Simulation summary

* Cr3Si-type Mo3Al: r2SCAN-L density of states within about 0.4 eV of the Fermi level 0.455 states/eV per atom
* orthorhombic AgSn5 (space group Fmmm), neutral vacancy on the Sn sublattice (10-fold site), supercell size: 24 atoms: LDA density of states within about 0.4 eV of the Fermi level 0.473 states/eV per atom
* hexagonal Mn3Ge (space group P63/mmc), Si replacing Ge, 1-in-6 replacement: r2SCAN density of states within about 0.4 eV of the Fermi level 0.641 states/eV per atom, spin polarisation near the Fermi level -24.20 %, net spin moment of the cell 59.85 μB, largest spin moment on one atom 3.458 μB
* monoclinic ordered Mg0.5Cd0.5Te (space group C2/m): r2SCAN+SOC (remark: doubtful: the average over energy may be far from the value at the Fermi level itself, and can even change the other way) density of states within about 0.4 eV of the Fermi level 0.259 states/eV per atom
* monoclinic Ta3MoAs4P4 (space group Cm), neutral vacancy on the As sublattice (site 2 of 4), supercell size: 36 atoms: r2SCAN+SOC density of states within about 0.4 eV of the Fermi level 0.220 states/eV per atom
* V3RuRh4 (space group Amm2): v2-sregTM (remark: doubtful: a missing or small moment may come from starting with too little spin, or none) density of states within about 0.4 eV of the Fermi level 1.012 states/eV per atom
* monoclinic YIn2SnSe4 (space group P2/m), neutral Se-on-Sn antisite defect, supercell size: 32 atoms: PBEsol (remark: doubtful: the cell's symmetry or starting geometry may have kept it from a lower structure) density of states within about 0.4 eV of the Fermi level 0.276 states/eV per atom
* V2W2CN3 (space group Fmm2), P substituting for N (next to 4 V and 2 W), 1 in 9: HSE06 density of states within about 0.4 eV of the Fermi level 0.166 states/eV per atom
* trigonal Ta2Pt2Se5Te3 (space group P3m1): rev-vdW-DF2 density of states within about 0.4 eV of the Fermi level 0.418 states/eV per atom
* hexagonal Zn7Al (space group P-6m2), In replacing Zn (site 3 of 3), 1-in-21 replacement: r2SCAN+SOC density of states within about 0.4 eV of the Fermi level 0.243 states/eV per atom
* Ta4AlC3 MAX phase, Cd replacing Al, x_Cd = 25%: SCAN density of states within about 0.4 eV of the Fermi level 0.279 states/eV per atom
* Fe7Co2PtNi4 (space group P2/m): r2SCAN density of states within about 0.4 eV of the Fermi level 0.692 states/eV per atom, spin polarisation near the Fermi level -62.56 %, largest spin moment on one atom 3.114 μB
* hexagonal Sc5Si3 (space group P63/mcm), Ge replacing Sc (8-fold site), 1-in-20 replacement: r2SCAN+SOC density of states within about 0.4 eV of the Fermi level 0.601 states/eV per atom
* B11 TiAu, W replacing Au, 1-in-16 replacement: r2SCAN-L density of states within about 0.4 eV of the Fermi level 0.697 states/eV per atom
* ZrTi2TaN4 (space group P2/m), Sn substituting for Zr, 1 in 4: r2SCAN+SOC density of states within about 0.4 eV of the Fermi level 0.410 states/eV per atom
* B2 TiCo: PBEsol density of states within about 0.4 eV of the Fermi level 1.130 states/eV per atom, spin polarisation near the Fermi level 13.29 %, largest spin moment on one atom 0.785 μB
* orthorhombic SrLaNi10 (space group Pmmm), Co replacing Ni (site 3 of 5), 1-in-20 replacement: r2SCAN (remark: doubtful: the cell isn't fully relaxed) density of states within about 0.4 eV of the Fermi level 0.915 states/eV per atom, spin polarisation near the Fermi level -61.34 %, net spin moment of the cell 9.877 μB, largest spin moment on one atom 1.952 μB
* rhombohedral AgCuNiSn (space group R-3m), neutral vacancy on the Sn sublattice (next to 6 Cu and 2 Ni), supercell size: 32 atoms: PBEsol density of states within about 0.4 eV of the Fermi level 0.418 states/eV per atom
* orthorhombic CuZnCr4S8 (space group F222), neutral Cu-on-S antisite defect (next to 3 Cr and 1 Cu), supercell size: 28 atoms: HSE06 density of states within about 0.4 eV of the Fermi level 0.184 states/eV per atom, spin polarisation near the Fermi level 55.72 %, net spin moment of the cell 23 μB, largest spin moment on one atom 2.919 μB
* hexagonal LaAu5 (space group P6/mmm), Zn replacing Au (6-fold site), x_Zn = 6.67%: r2SCAN density of states within about 0.4 eV of the Fermi level 0.548 states/eV per atom
* NbRh3 (space group Pm-3m), Pd substituting for Rh, 16.7% Pd: vdW-DF-cx density of states within about 0.4 eV of the Fermi level 0.654 states/eV per atom
* MgSc2Zn (space group P4mm), Ga substituting for Zn, 1 in 8: r2SCAN+rVV10 density of states within about 0.4 eV of the Fermi level 0.863 states/eV per atom
* monoclinic ordered NbW2.5Mo2.5 (space group C2/m): vdW-DF-C09 density of states within about 0.4 eV of the Fermi level 0.501 states/eV per atom
* monoclinic AgCu2 (space group Cm): r2SCAN+D3(BJ) density of states within about 0.4 eV of the Fermi level 0.280 states/eV per atom
* orthorhombic Mn12Al23Tl (space group Amm2): HSE06 (remark: not the ground state) density of states within about 0.4 eV of the Fermi level 0.397 states/eV per atom, spin polarisation near the Fermi level -22.13 %, largest spin moment on one atom 3.603 μB
* orthorhombic RhPtGe2 (space group Pmn21), Co replacing Rh, 1-in-8 replacement: r2SCAN density of states within about 0.4 eV of the Fermi level 0.223 states/eV per atom
* trigonal Cs2TcF6 (space group P-3m1), neutral vacancy on the F sublattice, supercell size: 27 atoms: PBEsol density of states within about 0.4 eV of the Fermi level 0.966 states/eV per atom
* orthorhombic TaNb3W3 (space group Cmcm): r2SCAN density of states within about 0.4 eV of the Fermi level 0.805 states/eV per atom, energy of mixing from Ta4W3 and Nb4W3 in the I4/mmm structure 2.023 meV/atom
* tetragonal CsFe2P2 (space group I4/mmm): PBEsol density of states within about 0.4 eV of the Fermi level 0.885 states/eV per atom
* tetragonal Nb10FeCo (space group I4/mmm): PBEsol density of states within about 0.4 eV of the Fermi level 1.052 states/eV per atom, spin polarisation near the Fermi level 1.37 %, largest spin moment on one atom 0.611 μB, energy of mixing from Nb5Fe and Nb5Co in the P4/mmm structure 3.344 meV/atom
* cubic Ti6Pt7Al16 (space group Fm-3m): AM05 density of states within about 0.4 eV of the Fermi level 0.342 states/eV per atom
* NpAs2 (space group P4/nmm): HISS density of states within about 0.4 eV of the Fermi level 0.272 states/eV per atom, spin polarisation near the Fermi level 4.90 %, largest spin moment on one atom 2.942 μB; vs experimental value: ordered moment = 1.45 μB (single crystal, for Np, ferromagnetic phase below 18 K, moments along c, neutron diffraction)